[rVV10] C6H18Cr2N12 in R-3, No. 148: largest spin moment on one atom = 2.664 μB
[r2SCAN] WNi7 in Fm-3m, No. 225, uniaxially strained by +1.6% along [111] (remark: doubtful): largest spin moment on one atom = 0.881 μB
[HSE06] NpH2 in Fm-3m (remark: not the ground state): largest spin moment on one atom = 2.890 μB
[PBEsol] TlCrF6 in R-3: largest spin moment on one atom = 2.707 μB, magnetocrystalline anisotropy (positive for an easy axis) = -0.004 meV/atom, magnetocrystalline anisotropy per volume (positive for an easy axis) = -0.053 MJ/m³, orbital moment of the most magnetic element = -0.044 μB
[r2SCAN] KAgRuCl6 in P312, No. 149 (remark: doubtful: the cells may be in different spin or electronic states, so their differences needn't come from the stated change): largest spin moment on one atom = 1.351 μB
[r2SCAN+rVV10] calcite-type iron borate, uniaxially strained by +1% along [0001]: largest spin moment on one atom = 4.110 μB; vs expt.: unstrained FeBO3 (R-3c): ordered moment = 4.7 μB (for Fe, 77 K)
[r2SCAN] AcCuF6 in R-3m (remark: not the ground state): largest spin moment on one atom = 1.162 μB
[PBE] V3Ni2Ge3 in Cmcm, No. 63: largest spin moment on one atom = 0.010 μB
[HSE06] HfMoSn2Se8 in C2/m, No. 12, under biaxial strain of -0.75% in the (010) plane: largest spin moment on one atom = 1.669 μB
[r2SCAN] AuCuFe2O4 in P-6m2, No. 187, under biaxial strain of +1.2% in the (0001) plane: largest spin moment on one atom = 4.108 μB, energy relative to the unstrained cell = 2.205 meV/atom, mean in-plane stress, positive in tension = 2.796 GPa
[PBEsol] AmOCl in P4/nmm: largest spin moment on one atom = 5.333 μB
[HSE06] La3CeCu2O8 in Amm2, No. 38: largest spin moment on one atom = 0.042 μB
[r2SCAN] Hf2TiTaO8 in C2/m, No. 12: largest spin moment on one atom = 0.847 μB
[r2SCAN] ZrRuFeAl in F-43m: largest spin moment on one atom = 1.240 μB
[PBEsol] weberite Na2NiCrF7, -1.5% biaxial strain parallel to (001), zero out-of-plane strain: largest spin moment on one atom = 2.834 μB, energy relative to the unstrained cell = 3.944 meV/atom, mean in-plane stress, positive in tension = -2.745 GPa
[r2SCAN] Na2Mn3Cl8 in R-3m, No. 166, parallel spin configuration: largest spin moment on one atom = 4.461 μB